First-principles data

[r2SCAN+rVV10] bare NiSi(010), in the setting Pnma, whose b is the shortest axis, N atom (bonded to H, C and N, and to Ni of the surface) of intact adsorbed benzotriazole, coverage 0.89 per nm² (remark: the thin slab distorts; the surface is metastable, as it has a lower form): bond length d(N-H) = 1.02 angstrom, bond length d(N-C) = 1.43 angstrom, N-N bond distance = 1.48 angstrom, N–Ni(surf) bond length = 2.13 angstrom, vertical position with respect to the top non-H surface atom prior to adsorption = 1.8 angstrom
[optB86b-vdW on r2SCAN geometries] CuAl2 (space group I4/mcm), Cr migration by the vacancy mechanism, on Al's site, paired with a vacancy of Al, rich limits set by the pure elements or spontaneous vacancies, ignoring other compounds (remark: the same calculation in r2SCAN missed its lab check; an upper bound; diffusion in real samples may be far faster): Ea for diffusion, equilibrium cv, Cu-rich = 1.74 eV, Ea for diffusion, equilibrium cv, Al-rich = 1.98 eV